Within ωB97M-V//ωB97X-D3(BJ), gaseous P(SiMe3)Cl2 (name: dichloro(trimethylsilyl)phosphine) is found to have a P 3p character of the excess-electron orbital in the relaxed anion of 66 %, a Cl 3p character of the excess-electron orbital in the relaxed anion of 26 % and an excess-electron orbital RMS radius (optimised anion) of 1.9 Å.